First-principles data

We ran RPBE on W diffusion along the coincidence interface of Mo(110) with Ta-terminated WC-type TaN(0001) (matched at 15:14 surface cells, rotated by 0.4°, TaN strained by 1.4% and -0.7%) (remark: the same calculation in r2SCAN missed its lab check; an idealized interface) and found that its energy of the substitutional W above the most stable state of W there is 0.00 eV and its energy of the pair of substitutional W and a vacancy on Mo sites above the most stable state of W there is 2.64 eV.